Simulation summary

Task: estimate the TM result for ordered In0.6Al0.4As0.8Sb0.2 in R3m, rhombohedral.
Answer: formation energy from the elements -0.18 eV atom⁻¹

Q: What does rSCAN give for Pt3Cu in I4/mmm, tetragonal?
A: The formation energy from the elements is -0.10 eV atom⁻¹.

Q: What does r2SCAN+rVV10 give for NiPtGeO6 in Cm, monoclinic?
A: The formation energy from the elements is -1.07 eV atom⁻¹.

Task: estimate the RPA@r2SCAN result for TiWAl in I4mm, tetragonal (remark: doubtful: it includes the strain energy of another functional's geometry).
Answer: formation energy from the elements -0.10 eV atom⁻¹